Calculated properties

harmonic transition-state theory on r2SCAN+rVV10//rev-vdW-DF2 run on reaction N2H4* → 2 NH2* on Ru(0001) precovered with 1.9 (EtCp) per nm², lateral cell area: 1.59 nm² (remark: the same calculation in rev-vdW-DF2 missed its lab check on clean surfaces' barriers; any barrier to entering the layer is left out) finished: log10 of the reaction probability per collision from the gas (300 °C, if the layer doesn't block it) = 0.0
harmonic transition-state theory on rev-vdW-DF2 run on SiH4* → SiH3* + H* on Mo(110) already carrying 10.7 × 10¹⁴ F adatoms/cm², lateral cell area: 1.12 nm² (remark: this method missed its lab check on clean surfaces' barriers; the layer has a lower arrangement that the search missed; the layer rearranges into a higher form than its reference, and a lower one may exist) finished: log10 of the reaction probability per collision from the gas (300 °C, if the layer doesn't block it) = 0.0